DFT results

free-standing (01-11) film of 6 cation layers cut from hexagonal (P-3m1) La2O3, indexed on a 3.9 × 3.9 × 6.1 Å cell, 2×1 cell, with 1 H2O taken up on each face per 55 Å² cell | LDA on r2SCAN+rVV10 geometries (remark: not checked against measurements) | energy relative to the bulk hexagonal (P-3m1) phase and free H2O at 0 K: 84.1 meV per cation